First-principles data

Crystal & Space group & lab value & Method & Formation energy [eV/atom] \\
\hline
MnWN$_{2}$ & Pbcm, #57 & - & r²SCAN & -0.6 \\
Pr$_{2}$CoAlO$_{6}$ & P2$_{1}$/c, #14 & - & r²SCAN & -3.0 \\
NaCaCo$_{2}$F$_{7}$ & Imma, #74 & - & r²SCAN+U & -3.0 \\
BaBeSi$_{2}$O$_{6}$ & Cc, #9 & - & r²SCAN & -3.0 \\
Rb$_{2}$OsO$_{4}$ & C2/m, #12 & - & r²SCAN & -1.4 \\
NbBr$_{5}$ & C2/m, #12 & NbBr5 (monoclinic): formation enthalpy -556 kJ/mol (298 K) & r²SCAN+rVV10 & -1.0 \\
CsAcSnO$_{4}$ & I4mm, #107 & - & r²SCANh & -2.4 \\
Sr$_{2}$CrOsO$_{6}$ & P4/mcc, #124 & - & r²SCANh & -2.4 \\
TlCrS$_{2}$ & R3m, #160 & - & r²SCAN & -0.6 \\
Ba$_{4}$Mg$_{2}$Fe$_{2}$O$_{11}$ & Amm2, #38 & - & r²SCAN & -2.4 \\
KNi2NbO6 & P312 & - & r²SCAN+rVV10 & -1.8 \\
Tl$_{2}$Cu$_{3}$Pd$_{2}$PtO$_{8}$ & C2/c, #15 & - & r²SCAN+rVV10 & -0.7 \\
Li$_{3}$OsIr$_{2}$ & P6$_{3}$/mmc, #194 & - & r²SCAN & -0.1 \\
Rh$_{10}$Pt$_{2}$As$_{3}$ & Cmmm, #65 & - & r²SCAN & -0.2 \\
Ba$_{2}$IrH$_{2}$ & I4/mmm, #139 & - & r²SCAN+D3 & -0.4 \\
Mg$_{16}$NbAl$_{12}$ & I$\bar{4}$3m, #217 & - & r²SCAN & 0.0 \\